DFT results

1. LBO (LiB3O5) (space group Pna21): r2SCAN meta-GGA bulk over shear modulus 1.79, longitudinal sound speed 7.88 km/s, transverse sound speed 4.46 km/s, mean sound speed 4.95 km/s, Debye temperature 712 K, minimum lattice thermal conductivity 2.2 W/(m K)